{"compound": "CuPt-ordered InP0.5As0.5(11-20) surface", "space_group": "#160", "system": "6.3 Å slab", "method": "WC", "electron affinity [eV]": 4.43}
{"compound": "tetragonal La2Pd5Ge2", "space_group": "#123", "system": "neutral Va_{La} (12-fold site), 36-atom simulation cell, with respect to the elemental phases", "method": "r²SCAN", "formation energy [eV]": 4.21}
{"compound": "monoclinic ZnWO4(010) surface", "space_group": "#14", "system": "9.3 Å slab", "method": "PBEsol", "E_vac − E_VBM [eV]": 7.57}
{"compound": "tetragonal Pt2Ag3", "space_group": "#139", "method": "r²SCAN", "lattice constant a [Å]": 2.798, "cell parameter along the c axis [Å]": 20.83, "ρ_calc [g/cm^3]": 14.53, "average nearest-neighbor distance [Å]": 2.798, "minimum distance between any two atoms [Å]": 2.798}